P at an W site in a-W36Si14N50 (site-averaged) was studied in DFT-r2SCAN (remark: not checked against measurements; a learned potential made the glass; some hops don't start from their lowest state; only 2 sites gave a value; sites were chosen for an easy hop of the host's atom), where its solute–vacancy binding energy for an adjacent W vacancy (positive = attraction) equals 0.91 eV and its ΔQ relative to W self-diffusion (ΔE_m − E_b, vacancy mechanism, E_b > 0 for attraction) equals -1.23 eV.
Within PBEsol on r2SCAN geometries, In at an W site in a-W50Si20N30 (site-averaged) (remark: not checked against measurements; a learned potential made the glass; only 1 site gave a value; sites were chosen for an easy hop of the host's atom) is found to have a solute–vacancy binding energy for an adjacent W vacancy (positive = attraction) of 0.67 eV, an E_m (hop into adjacent W vacancy) of 0.13 eV and a ΔQ relative to W self-diffusion (ΔE_m − E_b, vacancy mechanism, E_b > 0 for attraction) of -2.46 eV.
Within DFT-r2SCAN, Be on W's site in amorphous W36Si14N50 (mean over sites) (remark: not checked against measurements; a learned potential made the glass; some hops differ from the host atom's; sites were chosen for an easy hop of the host's atom) is found to have a solute–vacancy binding energy for an adjacent W vacancy (positive = attraction) of 0.40 eV.
Within DFT-r2SCAN, Li at an W site in a-W50Si20N30 (site-averaged) (remark: not checked against measurements; a learned potential made the glass; only 2 sites gave a value; sites were chosen for an easy hop of the host's atom) is found to have a solute–vacancy binding energy for an adjacent W vacancy (positive = attraction) of 0.15 eV.
Si at an W site in a-W39Si23N38 (site-averaged) was studied in RPBE on r2SCAN geometries (remark: not checked against measurements; a learned potential made the glass; only 2 sites gave a value; sites were chosen for an easy hop of the host's atom), where its solute–vacancy binding energy for an adjacent W vacancy (positive = attraction) equals 0.13 eV and its ΔQ relative to W self-diffusion (ΔE_m − E_b, vacancy mechanism, E_b > 0 for attraction) equals -0.55 eV.
Sn at an W site in a-Ta40W35Si25 (site-averaged) was studied in DFT-r2SCAN (remark: not checked against measurements; a learned potential made the glass; only 1 site gave a value; sites were chosen for an easy hop of the host's atom), where its solute–vacancy binding energy for an adjacent W vacancy (positive = attraction) equals 0.16 eV, its E_m (hop into adjacent W vacancy) equals 1.03 eV and its ΔQ relative to W self-diffusion (ΔE_m − E_b, vacancy mechanism, E_b > 0 for attraction) equals -1.90 eV.
Within PBEsol on r2SCAN geometries, Be at an W site in a-W50Si20N30 (site-averaged) (remark: not checked against measurements; a learned potential made the glass; some hops differ from the host atom's; only 1 site gave a value; sites were chosen for an easy hop of the host's atom) is found to have a solute–vacancy binding energy for an adjacent W vacancy (positive = attraction) of 0.03 eV and a ΔQ relative to W self-diffusion (ΔE_m − E_b, vacancy mechanism, E_b > 0 for attraction) of -1.66 eV.
Within PBEsol on r2SCAN geometries, Si at an W site in a-Ta40W35Si25 (site-averaged) (remark: not checked against measurements; a learned potential made the glass; only 1 site gave a value; sites were chosen for an easy hop of the host's atom) is found to have a solute–vacancy binding energy for an adjacent W vacancy (positive = attraction) of 0.35 eV, an E_m (hop into adjacent W vacancy) of 1.77 eV and a ΔQ relative to W self-diffusion (ΔE_m − E_b, vacancy mechanism, E_b > 0 for attraction) of -1.31 eV.
Within RPBE on r2SCAN geometries, Nb at an W site in a-W39Si23N38 (site-averaged) (remark: not checked against measurements; a learned potential made the glass; sites were chosen for an easy hop of the host's atom) is found to have a solute–vacancy binding energy for an adjacent W vacancy (positive = attraction) of -0.13 eV, an E_m (hop into adjacent W vacancy) of 1.18 eV and a ΔQ relative to W self-diffusion (ΔE_m − E_b, vacancy mechanism, E_b > 0 for attraction) of 0.00 eV.